Simulation summary

Calculations on NbBiCl8 [C2/m] with DFT (PBE) (remark: doubtful) yield a harmonic mean of the directional hole effective masses of 0.556 m_0.
With DFT (LDA), we obtain for cubic perovskite rubidium manganese fluoride (remark: doubtful) a harmonic mean of the directional hole effective masses of 2.498 m_0.
With DFT (PBE), we obtain for MgLiF3 [Cmcm] a harmonic mean of the directional hole effective masses of 2.215 m_0.
With SCAN, we obtain for ZrGeO4 [P-4m2] (remark: doubtful) a harmonic mean of the directional hole effective masses of 1.543 m_0.
Calculations on B2Nb2SO7 [Cm] (-1% biaxial strain in the (010) plane) with DFT (PBEsol) yield a harmonic mean of the directional hole effective masses of 1.256 m_0, an elastic strain energy of 3.241 meV atom⁻¹ and a mean in-plane normal stress in the tension-positive convention of -4.795 GPa.
With PBE+D3, we obtain for Ge2N2O [Imm2] (+1.5% uniaxial strain along [010]) a harmonic mean of the directional hole effective masses of 1.439 m_0, an elastic strain energy of 1.399 meV atom⁻¹ and an applied uniaxial stress (σ > 0 for tension) of 2.152 GPa.
With DFT (PBE), we obtain for ordered Na0.5Li0.5BiO3 [R3] (remark: doubtful) a harmonic mean of the directional hole effective masses of 5.112 m_0.
Calculations on SiO2 [I4/mmm] (+1.5% biaxial strain in the (001) plane) with DFT (r2SCAN) (remark: doubtful) yield a harmonic mean of the directional hole effective masses of 1.575 m_0.
With DFT (PBEsol), we obtain for Sn3SiO8 [R-3] (+0.5% biaxial strain in the (0001) plane) (remark: doubtful) a harmonic mean of the directional hole effective masses of 2.698 m_0.
Calculations on montroydite (mercuric oxide) (+2.25% shear strain between [001] and [100]) with DFT (PBE) yield a harmonic mean of the directional hole effective masses of 1.299 m_0.
When unstrained AlSb (F-43m) is measured, the hole mass is 0.4 m_e. With DFT (r2SCAN), we obtain for AlSb [F-43m] (+1% biaxial strain in the (001) plane) a harmonic mean of the directional hole effective masses of 0.193 m_0, an elastic strain energy of 1.560 meV atom⁻¹ and a mean in-plane normal stress in the tension-positive convention of 0.857 GPa.
Calculations on ordered Hf0.5Zr0.5O2 [P-4m2] (at 6 GPa) with DFT (PBE) (remark: doubtful) yield a harmonic mean of the directional hole effective masses of 1.671 m_0.
Calculations on ZrHfYLiO6 [I-4] with RPBE yield a harmonic mean of the directional hole effective masses of 1.230 m_0.
Calculations on Al2GaAs3 [Imm2] with DFT (LDA) yield a harmonic mean of the directional hole effective masses of 0.186 m_0.
Calculations on beta-Si3N4 [P63/m] (-2.25% biaxial strain in the (10-10) plane) with WC yield a harmonic mean of the directional hole effective masses of 1.024 m_0.
Calculations on Al3B5N8 [Imm2] (at 1.5 GPa) with optB88-vdW (remark: doubtful) yield a harmonic mean of the directional hole effective masses of 1.905 m_0.
Calculations on CdMn2ZnS4 [Pm] with DFT (PBE) (remark: not the ground state) yield a harmonic mean of the directional hole effective masses of 0.363 m_0 and a largest atomic spin magnetic moment of 4.327 Bohr magnetons.
With DFT (r2SCAN), we obtain for ordered Ta0.5Nb0.5VO5 [Pm] a harmonic mean of the directional hole effective masses of 2.576 m_0.
With DFT (PBE), we obtain for Zr6TiGeO16 [C2] (-1.2% biaxial strain in the (001) plane) a harmonic mean of the directional hole effective masses of 1.955 m_0, an elastic strain energy of 2.133 meV atom⁻¹ and a mean in-plane normal stress in the tension-positive convention of -2.377 GPa.
With DFT (r2SCAN), we obtain for TiAl2PbO6 [P4/mmm] (on the lattice of PbAl2HfO6) a harmonic mean of the directional hole effective masses of 0.417 m_0.
Calculations on ordered CuIn0.5Al0.5O2 [P2/m] with DFT (PBE) yield a harmonic mean of the directional hole effective masses of 1.115 m_0.
Calculations on ilmenite cadmium metastannate [R-3] (-0.5% biaxial strain in the (0001) plane) with PBEsol+D3 yield a harmonic mean of the directional hole effective masses of 2.179 m_0, an elastic strain energy of 0.595 meV atom⁻¹ and a mean in-plane normal stress in the tension-positive convention of -1.456 GPa.
Calculations on ordered Sn0.25Ge0.5Si0.25O2 [P3] (at 15 GPa) with DFT (PBE) yield a harmonic mean of the directional hole effective masses of 1.528 m_0.
Calculations on ordered Ta1.5Nb0.5O5 [Pm] with DFT (LDA) (remark: doubtful) yield a harmonic mean of the directional hole effective masses of 4.949 m_0.